| Crystal | Case | Theory | Remark | E_vac at the face with positive polarisation charge referenced to E_vac at the face with negative polarisation charge [eV] |
|---|---|---|---|---|
| free-standing (101)-oriented film of polar orthorhombic HfO2 (Pmn21, 6 cation layers thick) | indices based on a 3.4 × 5.1 × 3.8 Å cell, 1 H2O uptake on each face per 26 Å² cell, faces named relative to the as-cut polar direction | LDA on r2SCAN+rVV10 geometries | not checked against measurements; the film left that phase as it relaxed, and what it became depends on the search; sensitive to the arrangement of H | -0.32 |
| isolated slab with 3 metal-atom layers built from bulk ferroelectric Pca21 ZrO2 in the (111) orientation | c as the polar axis, uptake of 4 H2O per surface plus transfer of 1 H⁺ from the positive to the negative surface, cell area 46 Å² | r2SCAN on r2SCAN+rVV10 geometries | not checked against measurements; some molecules are loosely bound and turn easily; sensitive to the arrangement of H | 0.72 |
| a free-standing (011) film of 12 cation layers cut from polar orthorhombic (Pca21) Hf0.5Zr0.5O2 | polar axis c, Hf and Zr in alternate planes, with 3 H2O taken up on each face and 1 × (H⁺ taken off on the positive face and H⁺ added on the negative face) per 37 Å² cell | LDA on r2SCAN+rVV10 geometries | not checked against measurements; some molecules are loosely bound and turn easily; sensitive to the arrangement of H | -0.60 |
| wurtzite ZnO (0001) slab model (space group P63mc, 6 cation layers, no substrate) | clean surface | PBEsol on r2SCAN+rVV10 geometries | not checked against measurements; the relaxation didn't fully converge; unsure, as the film's gap is nearly or fully closed in r2SCAN+rVV10; it may have no barrier to the lower form; only metastable | -3.75 |
| a free-standing (0001) film of 6 cation layers cut from wurtzite (P63mc) GaN | 2×2 cell, with 4 × (Cl⁻ added on the positive face and H⁺ added on the negative face) per 35 Å² cell | r2SCAN on r2SCAN+rVV10 geometries | not checked against measurements; the relaxation didn't fully converge; unsure, as the film's gap is nearly or fully closed in r2SCAN+rVV10; sensitive to the arrangement of H | 4.98 |
| wurtzite AlN (0001) slab model (space group P63mc, 2 cation layers, no substrate) | 2×2 slab, F⁻ on the positive side and H⁺ on the negative side, each at a coverage of 3 per 33 Å² | r2SCAN+rVV10 | not checked against measurements; sensitive to the arrangement of H | 3.07 |